Computed values

1. Co diffusion along the Σ13 (510)[001] symmetric tilt grain boundary in fcc Cu: r2SCAN (remark: this method missed its lab check) diffusion barrier of the Co_CuV_Cu pair along [001] 0.84 eV, diffusion barrier of the Co_CuV_Cu pair along [1-50] 1.47 eV, cobalt interstitial or interstitialcy migration barrier in the [001] direction 0.35 eV, cobalt interstitial or interstitialcy migration barrier in the [1-50] direction 1.77 eV